{"formula": "wurtzite GaN", "sg": "P63mc", "case": "Cd on Ga's site next to Cd on Ga's site, charge -1, spin 1/2, about Cs symmetry, nucleus: Ga with 4 N at 1.92 to 1.96 Å, 4.59 Å from the atom with the most spin, mean of 2 alike", "xc": "DD-PBE0 on HSE06 geometries", "CQ(⁶⁹Ga) [MHz]": -8.39, "net spin within the atom's Voronoi cell [electrons]": 0.000}
{"formula": "beta-gallium oxide", "case": "indium–magnesium defect pair (In_Ga–Mg_Ga), charge 0, spin 1/2, on the Ga site with 6 O at a mean 2.00 Å and the Ga site with 6 O at a mean 2.00 Å, about C1 symmetry, nucleus: Ga with 4 O at 1.81 to 1.91 Å, 1.91 Å from the atom with the most spin", "xc": "r²SCAN on HSE06 geometries", "CQ(⁶⁹Ga) [MHz]": 28.9, "net spin within the atom's Voronoi cell [electrons]": -0.006}